With ωB97M-V//ωB97X-D3(BJ), we obtain for the gas-phase dissociative ionization e⁻ + Nb(OEt) → Nb⁺ + OEt + 2 e⁻ (remark: not checked against measurements; unsure, as CCSD(T) disagrees; an atom's spin-orbit lowering may be too small; a structure keeps a stray imaginary mode) a thermodynamic energy threshold E_thr at 0 K of 10.70 eV.